Calculated properties

crystal & system & method & remark & result \\
\hline
Ruddlesden-Popper Sr5Ti4O13 with 2 La for Sr and 2 Sc for Ti in 2 formula units & lowest arrangement found, stress-free, space group P-1 & r2SCAN+rVV10 & not checked against measurements & mean Sr–X distance (X = bonded atom) 2.696 angstrom; d$_{min}$ of Sr bonds 2.464 angstrom; effective coordination number of Sr 9.5; maximum displacement of strontium atoms from their ideal sites 0.11 angstrom; mean La–X distance (X = bonded atom) 2.598 angstrom; d$_{min}$ of La bonds 2.424 angstrom \\
perovskite SrTiO3 with 4 Bi for Sr and 4 Sc for Ti in 8 formula units & one quasi-random cell, stress-free, space group Cc & r2SCAN+rVV10 & not checked against measurements & mean Sr–X distance (X = bonded atom) 2.644 angstrom; d$_{min}$ of Sr bonds 2.500 angstrom; effective coordination number of Sr 8.2; maximum displacement of strontium atoms from their ideal sites 0.34 angstrom; mean Bi–X distance (X = bonded atom) 2.351 angstrom; d$_{min}$ of Bi bonds 2.213 angstrom \\
perovskite SrTiO$_{3}$ with 2 Er substituting for Ti and 1 O vacancy per 8 formula units & relaxed to zero stress, lowest-energy configuration sampled, SG P1 & r2SCAN+rVV10 & not checked against measurements & mean Sr–X distance (X = bonded atom) 2.698 angstrom; d$_{min}$ of Sr bonds 2.480 angstrom; effective coordination number of Sr 8.9; maximum displacement of strontium atoms from their ideal sites 0.24 angstrom; mean Ti–X distance (X = bonded atom) 1.912 angstrom; d$_{min}$ of Ti bonds 1.833 angstrom \\